Simulation summary

formula  system  functional  remark  relative stacking enthalpy (AbA BcB set to zero) [meV per unit cell]  distance from the top atomic plane of the lower layer to the bottom atomic plane of the upper layer [Å]
two WSSe layers in AbA AbA stacking, the top one Se-W-S and the bottom one S-W-Se from below  under a vertical pressure of 8 GPa, sites lettered from the bottom, anions in capitals  r2SCAN+rVV10  not checked against measurements  299.70  3.311